PBEsol+SOC gives Ca2HfMoO6 [Fm-3m] a calculated E_gap of 0.00 eV.
optPBE-vdW gives Hf3NbN4 [Fmmm] a DOS within ~0.4 eV of EF of 0.309 states/eV per atom.
r²SCAN+D3(BJ) gives C2F4 [P2_1/c] (at 2 GPa) a volume of 10.6 Å³ per atom.
DD-PBE0 predicts that Al2SbP [I-42d] has a calculated E_gap of 1.22 eV.
HSE gives BiNbO4 [C2/c] a calculated E_gap of 3.78 eV. In the lab, BiNbO4 (phase not stated) shows a band gap of 2.6 eV.
GGA-PBEsol predicts that CrHfPt6 [P4/mmm] has a total magnetic moment per atom of 0.35 μ_B/atom.
SCAN+rVV10 gives Na2BaSrB2O6 [C2/m] (C2/m order with 40% unlike pairs) (remark: doubtful: it includes the strain energy of another functional's geometry) an E_f of -2.85 eV per atom.
HSE predicts that TbMnSb2 [P4/nmm] (+2.4% biaxial strain in the (001) plane, other dimensions held) has a total magnetic moment per atom of 1.61 μ_B/atom.